Computed values

formula; symmetry; case; method; remark; result
Mn4FePtNi4; P4/m; (110) surface, 9.4 Å film; DFT-HSE06; -; net magnetization 2.39 μB per atom
tetragonal MgLaPdSi2(100); I-4m2; d_slab = 8.3 Å; r2SCAN+D3(BJ)-ATM+SOC; -; vacuum work function 3.68 eV
KYbS2; -; film with its surfaces parallel to the (11-20) planes, thickness of about 8 Å, with substitution of the outermost K by Rb; DFT-PBEsol; 4f levels left out; calculated direct gap Eg,dir 2.325 eV
monoclinic Pt2SSe2Te; P2_1; -; DFT-HSE06; -; "calculated widest band gap in the vicinity of the Fermi level 1.816 eV; calculated energy gap between occupied and unoccupied states 1.816 eV"
RhNbO4; -; film with its surfaces parallel to the (001) planes, around 13 Å in thickness, indices relative to the ordered structure's axes, outermost O exchanged for Se; HISS+SOC; -; CBM depth below vacuum 5.10 eV
Fe2CoNi; R3m; (11-20) surface, 6.2 Å film; DFT-HSE06; -; net magnetization 2.25 μB per atom
orthorhombic BaInAs(001); Pnma; d_slab = 9.5 Å; DFT-r2SCAN; -; "⟨dNN⟩ 2.939 Å; film thickness t from the outermost nuclear positions 8.475 Å; smallest interatomic separation 2.702 Å"
Ti5NbNi6Ag3; Cm; close pair; DFT-r2SCAN; doubtful: it includes the strain energy of another functional's geometry; pairwise interaction energy ΔE_int (positive = repulsive) 0.025 eV
rhombohedral AgSnCl3(10-10); R-3; d_slab = 4.1 Å; PET-MAD-S 1.6 (machine-learned potential); -; surface formation energy 0.08 J/m^2
tetragonal CaAg2Zn2; I4/mmm; neutral Ca monovacancy (V(Ca)), 25 atoms per supercell, pure elements as reference; DFT (LDA); doubtful: it includes the strain energy of another functional's geometry; ΔEf 3.15 eV
tetragonal Rh3PtAl4(110); P4/mmm; d_slab = 8.3 Å; DFT-HSE06; -; density of states within about 0.2 eV of the Fermi energy 0.275 states/eV per atom
orthorhombic VPd6Cu5; Cmmm; -; HSE12s; -; calculated bandgap energy 0.00 eV